Simulation summary

At the MACE-MPA-0 (machine-learned potential) level, a Cd_{Ag} center in Ca4Ag2ZnGa (R-3m) (1 of 8 replaced) shows an energy of substitution of -0.10 eV.
According to PBEsol+DMFT, a Pb_{Al} center (8-fold site) in MnIr2Al3 (P4/mmm) (1 of 12 replaced) has a max. long-lived d moment (PM state) of 2.616 Bohr magnetons and a largest equal-time local magnetic moment of any d shell of 2.987 Bohr magnetons.
According to DFT-HSE06, the (100) surface plane of Ti5Pd (Cmmm) (8.7 Å slab) has a workfunction of 4.27 eV.
According to DFT-PBEsol, the (100) surface plane of IrCuZnGa (I-4m2) (9.5 Å slab) has a density of electronic states g(E) within roughly 0.2 eV on either side of the Fermi level of 0.357 states/eV per atom.
According to r²SCAN+rVV10, an Al_{Sn} center in TaSn2S4Se2 (P-3m1) (1 of 8 replaced) has an energy of substitution of -1.07 eV.
According to DFT-PBEsol, Nb5Ru6Pt (Immm) has an E_f of -0.25 eV atom⁻¹.
According to HISS, the (010) surface of GaO (Immm) (9.9 Å film) has an ionization potential (IP) of 6.16 eV.
At the DFT (LDA) level, Ni3Cu2Ga (P-3m1) shows a density of electronic states g(E) within roughly 0.2 eV on either side of the Fermi level of 0.496 states/eV per atom.